Simulation summary

According to r2SCAN+rVV10, NaBaAgPbSe4 (I-4) has a m_h* (harmonic average over directions) of 1.208 m_0.

According to WC, CaPbO3 (calcium metaplumbate) (C2/m) has a m_h* (harmonic average over directions) of 2.275 m_0.

At the DFT-PBEsol level, KBaAs (F-43m) (remark: doubtful) shows a m_h* (harmonic average over directions) of 1.140 m_0.

According to DFT (r2SCAN), HfTiSn2C4 (P3m1) has a m_h* (harmonic average over directions) of 0.491 m_0.

At the optB88-vdW level, RbLi2PBr6 (R-3) shows a m_h* (harmonic average over directions) of 2.433 m_0, a polycrystalline shear modulus in the Voigt-Reuss-Hill approximation of 8.96 GPa, a VRH-averaged elastic modulus E of 23.06 GPa, an elastic constant C11 of 39.87 GPa and an elastic constant C12 of 13.46 GPa.

At the DFT-PBEsol level, Mg2CdC3N6 (C2/m) shows a m_h* (harmonic average over directions) of 1.016 m_0, a polycrystalline shear modulus in the Voigt-Reuss-Hill approximation of 27.71 GPa, a VRH-averaged elastic modulus E of 76.17 GPa, a highest phonon frequency at q = 0 for the cell used in the calculation of 2107 1/cm, an enthalpy of mixing ΔH_mix from the R-3m end members MgCN2 and CdCN2 of 4.306 meV atom⁻¹ and an isotropic Poisson ratio (VRH) of 0.374.

According to TM, AlPS2Se2 (C2) (remark: doubtful) has a m_h* (harmonic average over directions) of 0.804 m_0.

According to r2SCAN+D3(BJ)-ATM, Y2LuAlO6 (R-3) (remark: doubtful) has a m_h* (harmonic average over directions) of 1.273 m_0.

At the PBEsol+D3(BJ) level, GaB3N2P2 (Imm2) shows a m_h* (harmonic average over directions) of 1.328 m_0.

According to r2SCAN-L, BaMgAg2Te2F2 (P4mm) has a m_h* (harmonic average over directions) of 0.631 m_0.

According to DFT-PBEsol, BaCaPI (R3m) (remark: doubtful) has a m_h* (harmonic average over directions) of 0.774 m_0.

At the DFT-PBEsol level, GaAl4N5 (Imm2) shows a m_h* (harmonic average over directions) of 0.896 m_0, a polycrystalline shear modulus in the Voigt-Reuss-Hill approximation of 115.7 GPa, a VRH-averaged elastic modulus E of 290.5 GPa, an isotropic Poisson ratio (VRH) of 0.256 and an empirical Vickers hardness estimate of 17.47 GPa.

At the DFT (LDA) level, TiSn2S4Se2 (P-3m1) (remark: doubtful: the gap is so narrow that the bands may be inverted) shows a m_h* (harmonic average over directions) of 0.744 m_0.

At the DFT-PBEsol level, Cs2ZnCl2Br2 (I4/mmm) (remark: doubtful) shows a m_h* (harmonic average over directions) of 2.383 m_0.

According to DFT (r2SCAN), Pb2HgS2Se (P-3m1) has a m_h* (harmonic average over directions) of 0.533 m_0.

According to DFT (r2SCAN), RbSnH (Ama2) has a m_h* (harmonic average over directions) of 0.713 m_0, a polycrystalline shear modulus in the Voigt-Reuss-Hill approximation of 7.97 GPa, a VRH-averaged elastic modulus E of 20.26 GPa, an isotropic Poisson ratio (VRH) of 0.271 and a polycrystalline longitudinal elastic wave velocity v_l of 2.624 km/s.